When CaLaAg4 in Imm2 is calculated with r2SCAN, the density of states at the Fermi level is 0.57 per eV per atom.